At the r2SCAN level, the (001) surface of La2PtPd2 [Immm] (4.0 Å film) shows a WF of 2.39 eV.
At the r2SCAN level, a neutral N vacancy defect (site 2 of 5) in trigonal In6N5As [P3m1] (36-atom host supercell, chemical potentials taken from the elemental phases) shows an E_f of 2.06 eV.
According to TM, tetragonal ZrIn2Al [I4/mmm] has a density of states N(E) averaged over approximately EF ± 0.4 eV of 0.348 states/eV per atom.
At the MS1 level, Si substituting for C (next to 2 Nb, 2 Ta and 2 Ti) in Ti2TaNbC4 [I4/mmm] (1 in 16) (remark: doubtful: it includes the strain energy of another functional's geometry) shows a ΔE_sub of 3.99 eV.
According to HSE06, a neutral Te vacancy (next to 1 Ca, 3 Pb and 2 Sr) in SrCaPb2Te4 [P2/m] (32-atom cell) has a computed maximum bandgap in the neighbourhood of the Fermi energy of 1.322 eV and a computed HOMO-LUMO energy gap ΔEHL of 1.322 eV.
At the r2SCAN+rVV10 level, N substituting for O (3-fold site) in Na2CoSnO4 [P2/m] (1 in 16) shows a total spin moment per cell of 13 Bohr magnetons and a largest on-site spin moment of 2.727 Bohr magnetons.
At the r2SCAN+rVV10 level, monoclinic As4O2SeS3 [Cm] (remark: doubtful) shows a hole conductivity effective mass (directional harmonic mean) of 1.048 m0.
At the r2SCAN level, a neutral Ta vacancy defect in rhombohedral Be17Ta2 [R-3m] (38-atom simulation cell) shows a mean radial shift ⟨Δr⟩ of the defect's first neighbours (negative if inward) of 0.013 Å and a max. displacement of host atoms of 0.094 Å.
At the PBEsol level, a Pb dopant on a Cr site in A15 Cr3Ge (1 out of 24) shows a lattice parameter a of 4.588 Å, a ⟨dNN⟩ (dopant site, 14-fold coordination) of 2.759 Å and an atomic volume change ΔΩ/Ω0 of 3.962 %.
According to TM, the (010) face of monoclinic FeBi2HfO6 [P21/c] (d_slab = 12.0 Å) has a largest on-site spin moment of 3.540 Bohr magnetons.
According to r2SCAN, monoclinic Cd2Zn4STe4Se [Cm] has a me* of 0.12 m0.
According to r2SCAN, tetragonal BaTa2O6 [P4/mmm] has a lattice parameter a of 3.966 Å and a c of 8.086 Å.